Calculated properties

Crystal & Space group & Case & Theory & Remark & Result \\
\hline
TaMoS2Te2 & P-6m2 & Sc substituting for Mo, 1 in 4 & rev-vdW-DF2 & - & substitution energy -1.38 eV \\
MgGeO3 & C2/m & (001) surface, 18.7 Å film & LDA & - & electron affinity 4.20 eV \\
CoNi3Si4 & - & (100) film, about 8 Å thick (on the ordered crystal's own axes), with Al for the outermost Si & GGA-PBE & - & work function 4.48 eV \\
matlockite PbFCl & P4/nmm & (100) surface, 4.0 Å film & GGA-PBE & - & ionization energy 7.23 eV \\
alpha-GeTe & R3m & (11-20) surface, 6.3 Å film & LAK & doubtful: it includes the strain energy of another functional's geometry & surface energy 0.31 J/m2 \\
Ga2AlN3 & P3m1 & (11-20) surface, 7.9 Å film & GGA-PBEsol & - & mean distance to the nearest neighbour 1.873 Å; distance between the film's outermost nuclei 6.463 Å; shortest distance between two atoms 1.796 Å \\
vanadium molybdenum oxide V$_2$MoO$_8$ & No. 8 & - & LDA & - & mean electron effective mass 1.23 m_e \\
InAu2Bi & P-6m2 & (11-20) surface, 6.6 Å film & GGA-PBEsol & doubtful & density of states within about 0.2 eV of the Fermi level 0.557 states/eV per atom \\